Calculated properties

crystal; symmetry; experimental value; theory; remark; enthalpy of formation [eV atom⁻¹]
trigonal Ti3NiCu8; P-3m1; -; BEEF-vdW; -; 0.01
K2PtCl6-type Rb2TiCl6; -; formation enthalpy -1767 kJ/mol; PET-OMAD-S (machine-learned potential); -; -1.87
Bi3AlSe6; R3m; -; PET-OMAD-S+D3(BJ) (machine-learned potential); -; -0.45
orthorhombic V2Ag5Au3; Amm2; -; SevenNet-0 (machine-learned potential); doubtful: it relaxed to a cell whose proportions differ from the given one's by over 8%; 0.11
cubic MgIrPtZn; F-43m; -; DFT (LDA); -; -0.44
Ti3In; Pm-3m; -; r²SCAN+rVV10; doubtful: it includes the strain energy of another functional's geometry; -0.18
tetragonal CuNiZn2; P4/mmm; -; DFT-r2SCAN; -; -0.17
rhombohedral BiGeSbSe4; R3m; -; DFT (LDA); doubtful: it includes the strain energy of another functional's geometry; -0.25
orthorhombic Sb2S5; Fdd2; -; TM; doubtful: it relaxed to a cell whose proportions differ from the given one's by over 8%; -0.15
rhombohedral TiV2C2; R-3m; -; RPA@r²SCAN; -; -0.66
orthorhombic MgCdInBi; Pmmm; -; DFT-r2SCAN; -; -0.02
monoclinic Au3Sn6Bi2Sb; C2/m; -; DFT-PBEsol; -; -0.08
tetragonal CaLa2Ru; P4/mmm; -; DFT-PBEsol; -; -0.05
orthorhombic ordered Cs0.5K0.5S; Imm2; -; DFT-HSE06; -; -0.99
AlZn3GaSe6; R3m; -; DFT (LDA); doubtful: it includes the strain energy of another functional's geometry; -0.62
triclinic BiSb3Nb4O16; P1; -; DFT-PBEsol; doubtful: the cell isn't fully relaxed; -2.15
tetragonal LaIn2O4I; P4/mmm; -; r²SCAN+D3(BJ)-ATM; -; -2.05
tetragonal LaBi2O4Br; P4/mmm; -; LAK; doubtful: it includes the strain energy of another functional's geometry; -2.22
orthorhombic ordered Cs0.5Li0.5AuF4; Imm2; -; DFT-PBEsol; -; -1.69
tetragonal SrAu2P; I-4m2; -; DFT (LDA); doubtful: it includes the strain energy of another functional's geometry; -0.67
Ga5B2As4Sb3; R3m; -; DFT (LDA); doubtful: it includes the strain energy of another functional's geometry; 0.06
TiSnTaSe6; P3m1; -; PET-OMat-S (machine-learned potential); doubtful: it includes the strain energy of another functional's geometry; -0.70
W2Rh3Zn; P4/mmm; -; PET-OMat-S (machine-learned potential); -; -0.27
Ti2W; I4/mmm; -; MACE-MPA-0 (machine-learned potential); -; 0.05